First-principles data

## interstitial H near the interface of orthorhombic Hf0.5Zr0.5O2(100) on amorphous Al2O3, 0.2 Å into the orthorhombic Hf0.5Zr0.5O2 from interface 2, bonded to 1 O at charge +1, bonded to 1 Al at charge -1
HSE06 results
remark: one site in one model; the H stays a proton, with its electrons on the stack's own atoms
total spin moment in charge state 0: 1 Bohr magnetons
H–O bond length, the shortest bond of the H atom, in charge state 0: 1.022 angstrom
intrinsic atomic orbital charge, H atom, q = 0: 0.26 e
largest atomic Hirshfeld spin population, on Zr, charge state 0: 0.53 Bohr magnetons

## C on Si's site with added H near the interface of nitrided SiO2 on 4H-SiC(11-20), 2.3 Å into the 4H-SiC from interface 1
HSE06 results
remark: one site in one model
total spin moment in charge state -1: 0.00 Bohr magnetons

## Ga vacancy near the interface of an Al<sub>2</sub>O<sub>3</sub> layer on an In<sub>0.5</sub>Ga<sub>0.5</sub>As(110) substrate, 5.0 Å deep in In<sub>0.5</sub>Ga<sub>0.5</sub>As, measured from interface 1 (upper (110) face of In<sub>0.5</sub>Ga<sub>0.5</sub>As against Al<sub>2</sub>O<sub>3</sub>), 4 As neighbours
HSE06 results
remark: one site in one model
total spin moment in charge state -2: 1 Bohr magnetons
shortest distance between As atoms on opposite sides of the vacancy, charge state -2: 3.56 angstrom
largest atomic Hirshfeld spin population, on As, charge state -2: 0.53 Bohr magnetons

## a Ga vacancy with added H near the interface of amorphous HfO2 on amorphous InGaZnO4, 1.0 Å into the amorphous InGaZnO4 from interface 1
HSE06 results
remark: one site in one model; the defect moves or rebonds away from this site
total spin moment in charge state -2: 0.00 Bohr magnetons
H–O bond length, the shortest bond of the H atom, in charge state -2: 0.969 angstrom
intrinsic atomic orbital charge, H atom, q = -2: 0.38 e